DFT results

gaseous AlCl2(NH2) (name: amidodichloroaluminium) was studied in ωB97M-V//ωB97X-D3(BJ), where its positive-ion energy change on relaxing from the neutral's geometry equals -0.56 eV.
Within ωB97M-V//ωB97X-D3(BJ), gaseous SiH3(NHMe) (name: (methylamino)silane) is found to have a positive-ion energy change on relaxing from the neutral's geometry of -0.46 eV.
gaseous SiH2(C2H4) (name: (ethylene)dihydridosilicon) was studied in ωB97M-V//ωB97X-D3(BJ), where its positive-ion energy change on relaxing from the neutral's geometry equals -0.84 eV.
gaseous SiMe3(SH) (name: trimethyl(sulfanyl)silane) was studied in ωB97M-V//ωB97X-D3(BJ), where its positive-ion energy change on relaxing from the neutral's geometry equals -0.28 eV.
gaseous ZrCp(NMe2) (name: (cyclopentadienyl)(dimethylamido)zirconium) was studied in ωB97M-V//ωB97X-D3(BJ), where its positive-ion energy change on relaxing from the neutral's geometry (ion undergoes rearrangement) equals -0.31 eV.
Within ωB97M-V//ωB97X-D3(BJ), gaseous RuH(CO) (name: carbonylhydridoruthenium) is found to have a positive-ion energy change on relaxing from the neutral's geometry of -0.21 eV.
Within ωB97M-V//ωB97X-D3(BJ), gaseous SiF3Cl (name: chlorotrifluorosilane) is found to have a positive-ion energy change on relaxing from the neutral's geometry of -0.69 eV.
gaseous Al(NH2)3 (name: triamidoaluminium) was studied in ωB97M-V//ωB97X-D3(BJ), where its positive-ion energy change on relaxing from the neutral's geometry equals -0.29 eV.